Computed values

crystal; space group; system; method; remark; result
orthorhombic Pb2F3; Pca21; -; r2SCAN+rVV10; -; net magnetic moment μ 0.00 Bohr magnetons per atom
rhombohedral Al3MnLi2NaO7; R3m; -; r2SCAN+U; -; "mass density 3.77 g cm⁻³; ΔE vs. competing phases 57 meV per atom"
orthorhombic In2NiCo3Sc4; Amm2; -; r²SCAN; the magnetic order is undecided; "largest atom-resolved magnetic moment 1.45 μB; magnetization 0.00 T; modulus of the electron spin polarization P(EF) 0.00 %; E(lowest non-FM order) − E(FM) -3 meV per magnetic atom"
TiFeAl; P-3m1; -; r²SCAN; -; "rigidity modulus 91 GPa; Young's modulus E 221 GPa"
tetragonal VTiHf2As2; P-4m2; -; r²SCAN; -; formation energy per atom -0.94 eV/atom
Ca3In2O6; Cmcm; no spin; r²SCAN; -; "mass density 5.09 g cm⁻³; energy of cohesion 5.13 eV/atom"
Nb2VO3; P4/mmm; -; r²SCAN; -; incompressibility 243 GPa
monoclinic SrInO4N; P21/c; -; r²SCAN; -; atomic volume 13.8 Å3/atom
LuNi3H; Pm-3m; (221) surface, no spin; r²SCAN; -; surface energy σ 1.32 J m⁻²
InSbSe; Pm; -; r2SCAN+rVV10; -; atomic volume 33.4 Å3/atom
orthorhombic NiFeMn3Si5; P212121; -; r²SCAN; -; "mass density 6.11 g cm⁻³; ΔE vs. competing phases 40 meV per atom; energy of cohesion 4.57 eV/atom; Fermi-level density of states 0.35 per eV per atom"
triclinic RuAg4O5; P-1; -; r²SCAN; -; "largest atom-resolved magnetic moment 1.26 μB; E(lowest non-FM order) − E(FM) -91 meV per magnetic atom"